Rb2KGdI6 (space group C2, no. 5) / mBJ / band gap calculated with the modified Becke–Johnson potential 1.73 eV